1. AgCdAlTe3 [Cm, monoclinic], n-type carriers: r²SCAN + spin-orbit coupling (remark: The undoped crystal's own electrons and holes change the coefficient by 10 μV/K or more up to 10¹⁸ per cm³ at 900 K, and the second set's often at heavier doping and lower temperature too. Those values hang on the gap, and on giving electrons and holes the same relaxation time. r2SCAN usually makes a gap too narrow. HSE06 gives these bands a gap of 1.22 eV) peak relaxation-time-normalized power factor at 300 K 9.3 ×10¹⁰ W/(m K² s), peak relaxation-time-normalized power factor at 600 K 25 ×10¹⁰ W/(m K² s), peak relaxation-time-normalized power factor at 900 K 39 ×10¹⁰ W/(m K² s)
2. Ba4HfAs4 [P42/nmc]: r²SCAN+rVV10 phonon contribution to the Helmholtz free energy (T = 50 K) 18 meV/atom, phonon contribution to the Helmholtz free energy (T = 100 K) 11 meV/atom, phonon contribution to the Helmholtz free energy (T = 200 K) -19 meV/atom, phonon contribution to the Helmholtz free energy (T = 298 K) -61 meV/atom, phonon contribution to the Helmholtz free energy (T = 600 K) -232 meV/atom, phonon contribution to the Helmholtz free energy (T = 1000 K) -520 meV/atom
3. SrAg2O2 [I4_1/amd, tetragonal]: r²SCAN + spin-orbit coupling undoped Seebeck coefficient at 900 K -701 μV/K
4. CsAsOF4 [P2_1/c, monoclinic], at 300 K: r2SCAN meta-GGA median mean free path of heat carriers 4.7 nm, median v_g of heat-carrying phonons 1.4 km s⁻¹, median relaxation time of heat-carrying phonons 3.4 ps
5. Ba3Mn2ZrO9 [P6_3/mmc, hexagonal]: r²SCAN+U rms displacement of O along c at 298 K 0.078 angstrom, rms vibrational amplitude of oxygen in a direction perpendicular to c at 298 K 0.079 angstrom
6. Ca2AgSbS4 [Fmm2, orthorhombic]: r2SCAN meta-GGA formation enthalpy -1.35 eV atom⁻¹
7. Na2ZnS2 [Ibam], at 300 K: r2SCAN meta-GGA 50% thermal conductivity accumulation frequency at 100 nm grain size 53 cm-1, 90% thermal conductivity accumulation frequency at 100 nm grain size 185 cm-1
8. CuNiAuO4 [Imma, orthorhombic], at 600 K: r²SCAN+U 50% thermal conductivity accumulation frequency at 100 nm grain size 64 cm-1, 90% thermal conductivity accumulation frequency at 100 nm grain size 232 cm-1